First-principles data

With r²SCAN, we obtain for ordered PtSe$_{0.5}$S$_{0.5}$ in P$\bar{4}$m2 a B$_0$ of 130 GPa.

With r2SCAN+rVV10, we obtain for the (10-2) surface of TiSeI in P21/m a surface energy γ of 0.24 J/m2.

With r²SCAN, we obtain for Ba$_2$SrUO$_6$ in R$\bar{3}$ a ΔE$_f$ of -3.34 eV atom⁻¹. Experiment gives Ba2SrUO6 (perovskite type) a formation enthalpy of -3257.3 kJ/mol (298.15 K, solution calorimetry).

With r2SCAN, against HSE06's band edges, we obtain for interstitial Mg in AlTaO4 in C2/m a deepest defect level measured from the nearest band edge of 1.31 eV.

With G0W0@r2SCAN, with spin-orbit coupling where it matters, at 300 K, we obtain for CuO8W2Y in P2/c, #13 (start: r²SCAN, carriers: electrons) a G0W0 electron density-of-states effective mass of 3.61 m_0.

With HSEsol, we obtain for β-Ga$_2$Se$_3$ in Cc a theoretical minimum direct band gap of 2.10 eV, a theoretical energy gap including spin-orbit interaction of 2.03 eV, a density ρ of 5.14 g/cm^3 and a formation energy ΔE$_{cp}$ relative to the most competing phases of -19 meV per atom. In experiments on Ga2Se3 (Cc), the band gap is 1.98 eV (β, 300 K, electrical).

Calculations on AlI$_3$Cl$_6$ in C2/c with the study of doping limits (r2SCAN+rVV10, against HSE06's band edges) yield an E$_F$ − E$_V$ at the p-type doping limit of 0.22 eV.

Calculations on ScNi$_3$Ga$_2$ in P$\bar{3}$m1 with r²SCAN yield a mean surface energy of the equilibrium morphology of 1.508 J/m2, a fractional area of the dominant set of symmetry-equivalent faces on the Wulff polyhedron of 51 %, a Wulff shape flatness of 1.34, an elongation of the equilibrium morphology of 1, a particle sphericity from the Wulff construction of 0.93 and a 5 nm particle formation energy of -0.344 eV atom⁻¹.

With r2SCAN+rVV10, we obtain for Ca$_7$Bi$_3$O$_2$ in Cmmm a magnetization M of 0.00 μB per atom.

With r²SCAN, we obtain for Ru2MoAl in Fm-3m a magnetization M of 0.00 μB per atom.

With HSE, we obtain for Ba$_3$Fe$_3$Ge$_2$TaO$_{14}$ in P321 a theoretical minimum direct band gap of 4.32 eV, a density ρ of 5.44 g/cm^3 and a formation energy ΔE$_{cp}$ relative to the most competing phases of -8 meV per atom.

With r²SCAN, we obtain for Ca$_2$Cu$_3$Ge$_5$ in Ibam a magnetization M of 0.00 μB per atom.

Calculations on CuMg2GaS4 in Pmn21 with r²SCAN yield a V/N of 20.6 Å^3/atom.

With r2SCAN+U+rVV10, we obtain for Na$_4$Ni$_5$O$_{10}$(10$\bar{3}$) surface in P$\bar{1}$ a surface energy γ of 0.90 J/m2.

With the study of adsorption in HSE06+D4 (starting from r2SCAN's structures), we obtain for ordered W$_{0.5}$Mo$_{0.5}$(010) surface in Cmmm a ΔE$_{ads}$(CO) at the HSE06-D4 level of -2.39 eV.

With r2SCAN+rVV10, we obtain for Y$_5$SbTe$_4$ in I4/mmm a density ρ of 6.13 g/cm^3, a formation energy ΔE$_{cp}$ relative to the most competing phases of 22 meV per atom, an atomization energy per atom of 4.99 eV atom⁻¹ and a Fermi-level density of states of 0.45 per eV per atom.

Calculations on Hg$_8$Cd$_7$ReTe$_8$S$_8$ in P1 with r²SCAN yield a magnetization M of 0.00 μB per atom.

With r²SCAN, we obtain for CaBe$_2$P$_2$ in P$\bar{3}$m1 an ion-clamped dielectric constant (r²SCAN) of 8.60.

With r2SCAN+rVV10, we obtain for TlCa$_2$Cl$_5$ in P2$_1$/c a density ρ of 3.88 g/cm^3, a formation energy ΔE$_{cp}$ relative to the most competing phases of -2 meV per atom and an atomization energy per atom of 4.08 eV atom⁻¹.

With r²SCAN, we obtain for high-temperature V$_3$O$_5$ a B$_0$ of 222 GPa. In the lab, V3O5 (P2/c) shows a bulk modulus of 269 GPa (single crystal, isothermal, linear PV fit, diamond anvil cell XRD).

With HSEsol, we obtain for Cs$_{16}$Hg$_7$ZnI$_8$Br$_{24}$ in Cm a magnetization M of 0.00 μB per atom.

Calculations on Mg$_2$Ni$_4$C in I4/mmm with r²SCAN yield a density ρ of 5.38 g/cm^3, a formation energy ΔE$_{cp}$ relative to the most competing phases of 230 meV per atom, an atomization energy per atom of 4.17 eV atom⁻¹ and a Fermi-level density of states of 0.55 per eV per atom.

With r2SCAN+U, we obtain for Li$_4$Ti$_5$V$_3$O$_{16}$ in Cm a magnetization M of 0.00 μB per atom.

With r²SCAN, we obtain for Sc$_6$Rh$_5$ in I4/mmm a B$_0$ of 129 GPa.

Calculations on AgCuGa2O4 in P-6m2 with r²SCAN (remark: or more) yield a largest principal effective mass of holes of 50 m_0.

Calculations on Sr$_2$Al$_2$O$_5$ in Ima2 with r2SCAN+rVV10 yield a ΔE$_f$ of -3.27 eV atom⁻¹.

Calculations on Cd2ZnS3 in Cmc21 with r2SCAN+rVV10 yield a B$_0$ of 68 GPa.

With r2SCAN+rVV10, we obtain for Pb$_2$TeCl$_2$ in Pnma a shear modulus G of 11 GPa and a Young's modulus (Y) of 27 GPa.

Calculations on Al-site Hg in AlN with r2SCAN, against HSE06's band edges yield a donor level below the CBM of 4.80 eV, an acceptor ionization energy of 1.52 eV and a deepest defect level measured from the nearest band edge of 1.52 eV.

Calculations on MgCd$_2$ZnSe$_4$ in I$\bar{4}$ with HSE yield a ΔE$_f$ of -0.95 eV atom⁻¹.

With r²SCAN, we obtain for a neutral N monovacancy in GaTi$_4$N$_3$ in P6$_3$/mmc a vacancy-induced change in total magnetic moment of 0.00 μ_B.

With HSE, we obtain for Cu2ZnSiS4 in Pc a magnetization M of 0.00 μB per atom.